Calculated properties

With r2SCAN, we obtain for Ge2S3 [Pnma] a non-SOC r2SCAN band gap of 0.55 eV.
With r2SCAN, we obtain for Zr2Ru5B2Sb [P4/mbm] an imaginary dielectric function ε2 (interband only) at 0.5 eV of 14, an imaginary dielectric function ε2 (interband only) at 0.75 eV of 11, an imaginary dielectric function ε2 (interband only) at 1 eV of 14, an imaginary dielectric function ε2 (interband only) at 1.25 eV of 14, an imaginary dielectric function ε2 (interband only) at 1.5 eV of 16 and an imaginary dielectric function ε2 (interband only) at 2 eV of 22.
Calculations on Ni2SbSe2 [P63/mmc] with r2SCAN+rVV10 (remark: metallic, and in good metals electrons carry most of the heat) yield a ratio of bulk modulus to shear modulus of 2.40, a longitudinal sound velocity vL of 3.70 km/s, a transverse elastic wave velocity vt of 1.91 km/s, an average sound velocity of 2.14 km/s, a ΘD of 243 K and a κL,min of 0.61 W m⁻¹ K⁻¹.
With r2SCAN, we obtain for Hf2Zr2Co2In5 [P2/m] an average Hf Bader charge of 1.37 e, an average Zr Bader charge of 1.26 e, an average Co Bader charge of -1.33 e and an average In Bader charge of -0.52 e.